{"formula": "WO3", "sg": "P4/nmm", "case": "Li substituting for W, 1 in 8", "xc": "r2SCAN", "remark": "doubtful: two programs disagree under PBEsol", "energy of substitution [eV]": 12.1}
{"formula": "Ga4 S2 Se1 Te1", "case": "Sb-on-Se substitution in a sheet, 1/4 substitution", "xc": "PBEsol", "remark": "doubtful", "ionisation energy [eV]": 5.3}
{"formula": "trigonal Al2 As2 In1 Sb1", "sg": "P3m1", "case": "neutral missing Sb atom (next to 1 Al and 3 In), 48-atom simulation cell", "xc": "HSEsol", "computed E_gap (HOMO-LUMO) [eV]": 0.000}
{"formula": "ZrV4Mo", "sg": "F-43m", "case": "neutral V vacancy, 24-atom cell, from the pure elements", "xc": "vdW-DF3-opt2", "remark": "doubtful: it includes the strain energy of another functional's geometry", "energy of formation [eV]": 2.5}